{"compound": "SnB4O7", "space_group": "Cc", "method": "DFT (r2SCAN)", "bulk modulus B [GPa]": 31}
{"compound": "(CO2)(SO2F2)", "space_group": "P-421m", "method": "r2SCAN+rVV10", "remark": "no self-trapped carrier was found", "stabilisation energy of the self-trapped hole relative to the delocalised hole [eV]": 0.00}